Calculated properties

* CaPd2Sb (Pnma): DFT (r2SCAN) electrons per atom (filled shells, Pd 4d) 9.5, band centre from the Fermi level (filled shells, Pd 4d) -3.07 eV, electrons per atom (filled shells, Sb 5s) 1.6, band centre from the Fermi level (filled shells, Sb 5s) -10.24 eV, electrons per atom (filled shells, Sb 5p) 3.8, band centre from the Fermi level (filled shells, Sb 5p) -3.60 eV
* Y2MgIrO6 (P21/c): DFT (r2SCAN) Neel temperature 24 K, mean field temperature 32 K, Curie Weiss temperature -5.6 K, magnon bandwidth 24 meV, fastest magnon speed 7.7 km/s, slowest magnon speed 4.5 km/s